Simulation summary

tetragonal Ru2PtNiAl4(110) in P4/mmm, 6.4 Å slab
functional: hybrid DFT (HSE06)
computed band gap: 0.00 eV

orthorhombic Ag2CdSiS2Se2 in Fmm2
functional: DFT (PBEsol)
hole mass (harmonic mean over directions): 0.631 m_e
shear modulus (Hill average): 16.78 GPa
Young's modulus (Hill average): 46.23 GPa
Poisson's ratio (Hill average): 0.378
longitudinal speed of sound in a polycrystal: 4.059 km/s